Calculated properties

PBEsol gives Fe$_4$Co$_4$Ni$_5$ [I4/m] a lowest optical phonon at the zone centre (negative if imaginary) of 120.0 cm⁻¹.
PET-OMat-S (machine-learned potential) gives SrPd$_4$Bi$_2$ [P4$_2$/mnm] a lowest optical phonon at the zone centre (negative if imaginary) of 35.20 cm⁻¹.
MACE-MPA-0 (machine-learned potential) gives Na$_2$CdGeO$_4$ [I-4] a lowest optical phonon at the zone centre (negative if imaginary) of 121.5 cm⁻¹.
PBEsol gives YAg$_8$ [I4/mmm] a lowest optical phonon at the zone centre (negative if imaginary) of 69.85 cm⁻¹.